Simulation summary

HgSrPBr in Pmm2, +2% [010] uniaxial strain
functional: PBE+D3(BJ)
energy relative to the unstrained cell: 1.795 meV/atom
uniaxial stress, positive in tension: 0.998 GPa

CsTlP2S6 in Imm2, +1.2% biaxial strain in the (100) plane
functional: DFT (PBEsol)
energy relative to the unstrained cell: 0.530 meV/atom
mean in-plane stress, positive in tension: 0.324 GPa

SnPbSSe in R3m, +6.75% shear, axes [1-100] and [0001]
functional: DFT (PBE)
energy relative to the unstrained cell: 12.95 meV/atom
shear stress: 2.344 GPa

hexagonal GeSb$_{4}$Te$_{7}$ in P-3m1, (0001) in-plane biaxial strain of -1%
functional: DFT-LDA
energy relative to the unstrained cell: 1.587 meV/atom
mean in-plane stress, positive in tension: -0.847 GPa

CoNi4Si10 in Immm, -1% biaxial strain in the (010) plane
functional: DFT (PBEsol)
energy relative to the unstrained cell: 1.576 meV/atom
mean in-plane stress, positive in tension: -1.828 GPa

Nb$_{3}$AsP$_{2}$ in Cm, (010) in-plane biaxial strain of +2%
functional: DFT (PBEsol)
energy relative to the unstrained cell: 10.74 meV/atom
mean in-plane stress, positive in tension: 5.382 GPa

Ni$_{3}$PtFe$_{3}$ in R3m, (0001) in-plane biaxial strain of +2.4%
functional: DFT (PBE)
remark: doubtful
energy relative to the unstrained cell: 13.66 meV/atom

alpha-SnO, (001) in-plane biaxial strain of +1%
functional: r²SCAN+D3(BJ)
energy relative to the unstrained cell: 1.806 meV/atom
mean in-plane stress, positive in tension: 1.886 GPa

ReMo$_{2}$TaS$_{8}$ in Pmm2, -1.5% (010) biaxial strain, out-of-plane dimension fixed
functional: rev-vdW-DF2
energy relative to the unstrained cell: 7.594 meV/atom
mean in-plane stress, positive in tension: -4.404 GPa

NaSbBr$_{2}$Cl$_{2}$ in Pm, (100) in-plane biaxial strain of +2%
functional: PET-MAD-S 1.6+D3(BJ) (machine-learned potential)
energy relative to the unstrained cell: 2.543 meV/atom
mean in-plane stress, positive in tension: 0.667 GPa

demicheleite-(Cl) (BiSCl) in Pnma, +4.5% uniaxial strain along [001]
functional: PBE+D3(BJ)
energy relative to the unstrained cell: 1.377 meV/atom
uniaxial stress, positive in tension: 0.357 GPa

SnZrHf$_{2}$O$_{8}$ in P1, uniaxial ε_[001] = +2.4%, ε$_{⊥}$ = 0
functional: vdW-DF-C09
energy relative to the unstrained cell: 6.325 meV/atom
uniaxial stress, positive in tension: 6.992 GPa

Mo$_{3}$NaSe$_{3}$ in P6$_{3}$/m, (11-20) in-plane biaxial strain of -0.5%
functional: GFN1-xTB (tight binding)
energy relative to the unstrained cell: 0.449 meV/atom
mean in-plane stress, positive in tension: -0.783 GPa

ordered W$_{0.5}$Mo$_{0.5}$O$_{3}$ in P2$_{1}$/m, (001) in-plane biaxial strain of +3%
functional: DFT-LDA
energy relative to the unstrained cell: 21.43 meV/atom
mean in-plane stress, positive in tension: 8.352 GPa

AgBaAs in P6$_{3}$/mmc, uniaxial ε_[0001] = +1.5%, ε$_{⊥}$ = 0
functional: DFT (PBE)
energy relative to the unstrained cell: 1.112 meV/atom
uniaxial stress, positive in tension: 0.931 GPa

AlCuAg in C2/m, (001) in-plane biaxial strain of +1.5%
functional: r2SCAN meta-GGA
remark: doubtful
energy relative to the unstrained cell: 0.893 meV/atom

ordered Ga$_{0.25}$Al$_{0.75}$N in Pm, (001) in-plane biaxial strain of +1.5%
functional: SevenNet-0 (machine-learned potential)
energy relative to the unstrained cell: 5.291 meV/atom
mean in-plane stress, positive in tension: 5.141 GPa

wurtzite BeTe, +0.75% [11-20] uniaxial strain
functional: DFT (PBEsol)
energy relative to the unstrained cell: 0.393 meV/atom
uniaxial stress, positive in tension: 0.779 GPa

ordered Ga$_{0.5}$In$_{0.5}$As$_{0.5}$Sb$_{0.5}$ in Pmm2, +6.75% shear, axes [100] and [010]
functional: r2SCAN meta-GGA
energy relative to the unstrained cell: 8.445 meV/atom
shear stress: 1.411 GPa

ordered SnS$_{0.25}$Se$_{0.25}$Te$_{0.5}$ in P2/m, (001) in-plane biaxial strain of -1.5%
functional: rev-vdW-DF2
energy relative to the unstrained cell: 2.594 meV/atom
mean in-plane stress, positive in tension: -0.932 GPa

VTiCN in R3m, +2.4% uniaxial strain along [0001]
functional: PET-OMAD-S (machine-learned potential)
energy relative to the unstrained cell: 6.392 meV/atom
uniaxial stress, positive in tension: 9.544 GPa

Zn$_{2}$AsI in R3m, (0001) in-plane biaxial strain of -1%
functional: WC
energy relative to the unstrained cell: 2.114 meV/atom
mean in-plane stress, positive in tension: -1.276 GPa

Ti$_{2}$TaZrSi$_{4}$ in Pmmm, (100) in-plane biaxial strain of -3.6%
functional: PET-OMAD-S (machine-learned potential)
energy relative to the unstrained cell: 20.02 meV/atom
mean in-plane stress, positive in tension: -5.659 GPa

GaTiSb in Fdd2, +1.5% shear, axes [001] and [010]
functional: MACE-MPA-0 (machine-learned potential)
energy relative to the unstrained cell: 0.358 meV/atom
shear stress: 0.424 GPa

Ni$_{3}$CoGeSi$_{3}$ in Pm, +2% (001) biaxial strain, out-of-plane dimension fixed
functional: GFN1-xTB (tight binding)
remark: doubtful: it relaxed to a cell whose proportions differ from the given one's by over 8%
energy relative to the unstrained cell: 8.115 meV/atom
mean in-plane stress, positive in tension: 4.630 GPa

ordered W$_{0.6}$Mo$_{0.4}$ in Fmmm, (001) in-plane biaxial strain of +2%
functional: EAM (force field)
energy relative to the unstrained cell: 19.17 meV/atom
mean in-plane stress, positive in tension: 9.342 GPa

Li$_{2}$NaH$_{3}$ in P-3m1, +1% [11-20] uniaxial strain
functional: DFT (PBE)
energy relative to the unstrained cell: 0.204 meV/atom
uniaxial stress, positive in tension: 0.637 GPa

SnGe3Se2Te2 in Pm, -0.5% biaxial strain in the (001) plane
functional: rev-vdW-DF2
energy relative to the unstrained cell: 0.391 meV/atom
mean in-plane stress, positive in tension: -0.413 GPa

Mo$_{4}$W$_{2}$TaTi in R-3m, (0001) in-plane biaxial strain of +0.5%
functional: EAM (force field)
energy relative to the unstrained cell: 1.044 meV/atom
mean in-plane stress, positive in tension: 2.079 GPa

SnSiGeO$_{6}$ in P1, (001) in-plane biaxial strain of -1.5%
functional: DFT (PBE)
energy relative to the unstrained cell: 1.220 meV/atom
mean in-plane stress, positive in tension: -0.874 GPa

NiCoTiSi$_{3}$ in R3m, +2% (0001) biaxial strain, out-of-plane dimension fixed
functional: PET-OMat-S (machine-learned potential)
energy relative to the unstrained cell: 11.55 meV/atom
mean in-plane stress, positive in tension: 6.298 GPa

SnNiAg$_{2}$ in Pm, (001) in-plane biaxial strain of +2.4%
functional: SevenNet-0 (machine-learned potential)
energy relative to the unstrained cell: 3.884 meV/atom
mean in-plane stress, positive in tension: 1.443 GPa